Simulation summary

transition-state theory on rev-vdW-DF2//r²SCAN+rVV10 predicts that the reaction O-H* + Hf(NO3)4 → O-Hf(NO3)3* + HNO3 at a full inhibitor layer of acetic acid (bound by AcOH + OH* → C2H3O2* + H2O; 6.7 per nm²), less one molecule per cell, on amorphous HfO2 with 6.7 OH per nm² (1.19 nm² cell, gas at 10 Pa) (remark: not checked against measurements; a surface atom is drawn up, over an unknown barrier; from a constrained structure, not a true saddle; one patch of a glass that a learned potential made; with estimated vibrations) has a common logarithm of the net per-site reaction rate in s⁻¹ at 150 °C, competition from other reactions ignored of -3.3, a common logarithm of the net per-site reaction rate in s⁻¹ at 250 °C, competition from other reactions ignored of -3.4 and a common logarithm of the net per-site reaction rate in s⁻¹ at 350 °C, competition from other reactions ignored of -3.4.